We ran DFT (LDA) on hexagonal ScPd₆Pb₂ (space group P-62m) and found that its density of states within about 0.2 eV of the Fermi level is 0.302 states/eV per atom.
We ran DFT-PBEsol on Ru3Si (space group Fm-3m) and found that its density of states within about 0.2 eV of the Fermi level is 1.346 states/eV per atom, its mean Fermi velocity is 2.365 10⁵ m/s, its spin polarisation near the Fermi level is 7.25 % and its largest spin moment on one atom is 0.951 μB.
When orthorhombic Ge₄SSeTe₂ (space group Fmm2) is calculated with DFT (LDA), the density of states within about 0.2 eV of the Fermi level is 0.017 states/eV per atom.
When cubic HfMnRhCo (space group F-43m) is calculated with DFT (LDA), the density of states within about 0.2 eV of the Fermi level is 0.572 states/eV per atom, the mean Fermi velocity is 3.009 10⁵ m/s, the spin polarisation near the Fermi level is -5.50 % and the largest spin moment on one atom is 3.518 μB.
We ran r²SCAN-L on Ru2Co3Ga (space group Cmmm) and found that its density of states within about 0.2 eV of the Fermi level is 0.894 states/eV per atom, its spin polarisation near the Fermi level is -2.03 % and its largest spin moment on one atom is 1.020 μB.
When rhombohedral AlB₄NP₄ (space group R3m) (under 5 GPa) is calculated with DFT-r2SCAN, the density of states within about 0.2 eV of the Fermi level is 0.162 states/eV per atom.
We ran DFT-r2SCAN on NbW5Mo (space group Fmm2) (+2.25% biaxial strain in the (001) plane) and found that its density of states within about 0.2 eV of the Fermi level is 0.410 states/eV per atom and its mean in-plane stress, positive in tension is 9.970 GPa.
We ran MS0 on hexagonal Fe₃Ni (space group P6₃/mmc) (under 8 GPa) and found that its density of states within about 0.2 eV of the Fermi level is 1.031 states/eV per atom, its spin polarisation near the Fermi level is -58.23 % and its largest spin moment on one atom is 2.534 μB.
We ran DFT-r2SCAN on orthorhombic ordered Si₂.₅Ge₀.₅C₂ (space group Imm2) (under uniaxial strain of +2% in the [100] direction) and found that its density of states within about 0.2 eV of the Fermi level is 0.069 states/eV per atom, its energy relative to the unstrained cell is 4.470 meV/atom and its uniaxial stress, positive in tension is 6.230 GPa.
We ran DFT-PBEsol on orthorhombic CoRh (space group Pnma) (using the CoNi cell parameters) and found that its density of states within about 0.2 eV of the Fermi level is 1.409 states/eV per atom, its spin polarisation near the Fermi level is 15.51 % and its largest spin moment on one atom is 1.060 μB.
We ran TM on monoclinic MnFe₄ (space group C2/m) (+3.6% biaxial strain parallel to (001)) and found that its density of states within about 0.2 eV of the Fermi level is 0.751 states/eV per atom, its spin polarisation near the Fermi level is 31.66 % and its largest spin moment on one atom is 2.321 μB.
When WC-type molybdenum monocarbide (sheared by +3.6% between the [0001] and [11-20] axes) is calculated with DFT-PBEsol, the density of states within about 0.2 eV of the Fermi level is 0.218 states/eV per atom, the mean Fermi velocity is 5.630 10⁵ m/s, the energy relative to the unstrained cell is 11.40 meV/atom and the shear stress is 9.953 GPa.
We ran WC on tetragonal TiW₂Mn (space group P4/nmm) and found that its density of states within about 0.2 eV of the Fermi level is 0.575 states/eV per atom.
We ran DFT-HSE06 on monoclinic Ti₂VMoC₄ (space group C2/m) and found that its density of states within about 0.2 eV of the Fermi level is 0.310 states/eV per atom.
When Sc4PtNi2Al (space group R-3m) is calculated with DFT-HSE06, the density of states within about 0.2 eV of the Fermi level is 0.502 states/eV per atom.
We ran DFT-PBEsol on monoclinic TlInTe (space group C2/m) (using the TlInSe cell parameters) and found that its density of states within about 0.2 eV of the Fermi level is 0.332 states/eV per atom.
We ran rVV10 on Mg3La3Pt2Ag (space group P-62m) and found that its density of states within about 0.2 eV of the Fermi level is 0.771 states/eV per atom.
We ran DFT-r2SCAN on HfAl2Ga6 (space group P6/mmm) (remark: doubtful: the k-mesh, or the interpolation on it, may be too coarse) and found that its density of states within about 0.2 eV of the Fermi level is 0.386 states/eV per atom.
When rhombohedral CdAg₄As₂ (space group R-3m) is calculated with DFT-HSE06, the density of states within about 0.2 eV of the Fermi level is 0.087 states/eV per atom.
When tetragonal BaPbRhGe₂ (space group I4mm) is calculated with optB88-vdW, the density of states within about 0.2 eV of the Fermi level is 0.409 states/eV per atom.
We ran DFT (LDA) on purple plague (AuAl2) (space group Fm-3m) and found that its density of states within about 0.2 eV of the Fermi level is 0.300 states/eV per atom and its mean Fermi velocity is 10.98 10⁵ m/s.
When rhombohedral Sc₂SiSe (space group R-3m) is calculated with DFT-HSE06, the density of states within about 0.2 eV of the Fermi level is 0.137 states/eV per atom.
We ran DFT (LDA) on orthorhombic Ta₄Mo₃Ir (space group Pmmm) (+0.8% biaxial strain parallel to (001)) and found that its density of states within about 0.2 eV of the Fermi level is 0.569 states/eV per atom.
We ran DFT-PBEsol on Mo3CoNi2Si3 (space group P3m1) (remark: doubtful) and found that its density of states within about 0.2 eV of the Fermi level is 0.661 states/eV per atom.
We ran TM on rhombohedral YZr₂Co₄Zn (space group R-3m) and found that its density of states within about 0.2 eV of the Fermi level is 0.589 states/eV per atom, its spin polarisation near the Fermi level is 21.14 % and its largest spin moment on one atom is 0.911 μB.
When tetragonal Fe₂CoGe (space group P4/mmm) is calculated with PBEsol+SOC, the density of states within about 0.2 eV of the Fermi level is 0.877 states/eV per atom, the largest spin moment on one atom is 2.211 μB and the largest orbital moment on one atom, in size is 0.052 μB.
When Cr3Fe3Ga2 (space group Pmmm) is calculated with DFT-r2SCAN (remark: doubtful), the density of states within about 0.2 eV of the Fermi level is 0.581 states/eV per atom, the spin polarisation near the Fermi level is -33.51 % and the largest spin moment on one atom is 2.589 μB.
When rhombohedral Rh₂RuAl₄ (space group R3m) is calculated with HISS (remark: doubtful: the average over energy may be far from the value at the Fermi level itself, and can even change the other way), the density of states within about 0.2 eV of the Fermi level is 0.410 states/eV per atom.
When Ba2Pd4Zn3Ga (space group P-4m2) is calculated with DFT-PBEsol, the density of states within about 0.2 eV of the Fermi level is 0.497 states/eV per atom.
When monoclinic Hf₂TaW₆ (space group C2/m) is calculated with MS2, the density of states within about 0.2 eV of the Fermi level is 0.742 states/eV per atom.
We ran SCAN on rhombohedral Ba₂RhAu (space group R3m) and found that its density of states within about 0.2 eV of the Fermi level is 0.831 states/eV per atom.
When trigonal WHfS₂Se₂ (space group P3m1) is calculated with LAK, the density of states within about 0.2 eV of the Fermi level is 0.262 states/eV per atom.